{"compound": "Ba2Sr2IrS6", "space_group": "R32", "method": "LAK", "energy of mixing from Ba4IrS6 and Sr4IrS6 in the R-3c structure [meV/atom]": 17.75}